Computed values

Compound & Symmetry & System & Theory & Remark & Substitution energy E_sub [eV] \\
\hline
Zn4STe3 & P3m1, trigonal & Au dopant on a Zn site (site 4 of 4), 1 of 16 replaced & HSE06 & doubtful: it includes the strain energy of another functional's geometry & 1.65 \\